DFT results

Within r2SCAN+rVV10, Fd-3m LiZn (111)/R-3m B (10-11) is found to have a shortest distance across of 2.08 Å and an interface dipole of -1.52 eV.